First-principles data

[DFT-PBEsol] hafnium zirconium sulfide HfZr2S6 (P-3m1, #164), Zr_Hf[0], 36-atom cell, from the pure elements (remark: doubtful: it includes the strain energy of another functional's geometry): formation energy = 0.2 eV
[MS2] GeSi3 (R-3m), neutral Si vacancy (next to 4 Si), 32-atom cell, Ge-rich (remark: doubtful: it includes the strain energy of another functional's geometry): formation energy = 3.9 eV
[DFT-PBEsol] In3AlP3As (R3m), neutral P vacancy, 32-atom cell, from the pure elements (remark: doubtful: it includes the strain energy of another functional's geometry): formation energy = 3.0 eV
[MACE-MPA-0 (machine-learned potential)] ordered Ge0.1Si0.9 (I-4m2, #119), Ge_Si[0] (site 4 of 5), 50-atom cell, Ge-rich: formation energy = 0.1 eV
[DFT-r2SCAN] cadmium platinum fluoride CdPtF6 (R-3, #148), V_F[0], 32-atom cell, from the pure elements: formation energy = 3.5 eV
[PBE+D3(BJ)] ordered MoSe1.5Te0.5 (P3m1, #156), Se_Mo[0] (next to 6 Se), 24-atom cell, from the pure elements: formation energy = 4.7 eV
[PET-OMat-S+D3(BJ) (machine-learned potential)] LuInScAlO6 (R3, #146), Al_Sc[0], 40-atom cell, from the pure elements: formation energy = 2.0 eV
[DFT-r2SCAN] TiAs (titanium arsenide) (P63/mmc, #194), V_As[0] (site 2 of 2), 32-atom cell, As-rich (remark: doubtful: it includes the strain energy of another functional's geometry): formation energy = 3.7 eV
[DFT-r2SCAN] alpha-bismuth triborate, F_i[0], 30-atom cell, from the pure elements (remark: doubtful: it includes the strain energy of another functional's geometry): formation energy = -0.7 eV
[DFT-PBEsol] cesium yttrium oxide CsYO2 (P63/mmc, #194), Li_i[0], 32-atom cell, from the pure elements: formation energy = 1.3 eV
[vdW-DF-cx] ordered HfS0.5Se0.75Te0.75 (P3m1, #156), V_Hf[0] (site 4 of 4), 36-atom cell, from the pure elements (remark: doubtful: it includes the strain energy of another functional's geometry): formation energy = 4.8 eV
[PBE+D3(BJ)] TiS2 (titanium disulfide) (P-3m1, #164), S_i[0], 27-atom cell, S-rich: formation energy = 2.2 eV